Calculated properties

| compound | space group | method | result |
|---|---|---|---|
| TlCu3Se2 | C2/m | DFT (r2SCAN) | minimum copper–selenium bond distance d_min 2.38 Å; minimum thallium–selenium bond distance d_min 3.28 Å |
| Zn2GeSiAs4 | I-4 | DFT (r2SCAN) | minimum silicon–arsenic bond distance d_min 2.37 Å; minimum germanium–arsenic bond distance d_min 2.44 Å; minimum zinc–arsenic bond distance d_min 2.45 Å |
| Pd5PtIn2 | Pbam | DFT (r2SCAN) | minimum palladium–indium bond distance d_min 2.82 Å; minimum palladium–platinum bond distance d_min 2.82 Å |
| Ba2Fe5Ge4 | P-1 | DFT (r2SCAN) | minimum iron–germanium bond distance d_min 2.40 Å; nearest-neighbour Fe–Fe distance 2.44 Å; minimum barium–germanium bond distance d_min 3.30 Å |
| Ca3Au2Zn | Pnma | DFT (r2SCAN) | minimum gold–zinc bond distance d_min 2.59 Å; minimum calcium–zinc bond distance d_min 3.04 Å |
| SrRh4Si3 | P4/mmm | DFT (r2SCAN) | minimum rhodium–silicon bond distance d_min 2.33 Å; minimum strontium–silicon bond distance d_min 3.23 Å |
| Hf5MnRu4 | P4/mmm | DFT (r2SCAN) | minimum hafnium–manganese bond distance d_min 2.74 Å; minimum hafnium–ruthenium bond distance d_min 2.76 Å |
| Li4CoF6 | Cmcm | r2SCAN+U | minimum lithium–fluorine bond distance d_min 1.92 Å; minimum cobalt–fluorine bond distance d_min 2.03 Å |